First-principles data

With LC-ωPBE, we obtain for an In dangling bond (backed by two As and one O) near the interface of Al2O3 on In-terminated InAs(001) (0.7 Å into the InAs from interface 2, the lower cation-terminated (001) face of InAs against Al2O3, total charge 0, reaction: among the atoms of In• + HF, a step that breaks In-As and F-H and forms In-O, In-H and Al-F) (remark: one path at one site in one model; not checked against measurements) an energy of the initial state with respect to the neutral dangling bond plus free HF of 0.86 eV. Calculations on a germanium dangling bond back-bonded to three oxygen atoms near the interface of GeO$_{2}$ with Ge(001) (3.7 Å into the amorphous GeO2 from interface 2, total charge 0, reaction: Ge• + HF → Ge-F + H) with r2SCAN+rVV10 (remark: one path at one site in one model; not checked against measurements) yield an energy of the initial state with respect to the neutral dangling bond plus free HF of -0.74 eV, a relative energy of the transition state (zero: separated neutral dangling bond and HF gas molecule) of 0.94 eV, a FS energy referenced to the separated reactants, neutral dangling bond and gas-phase HF of 0.55 eV and a reaction energy referenced to isolated reactants, with the products fully separated of 0.69 eV.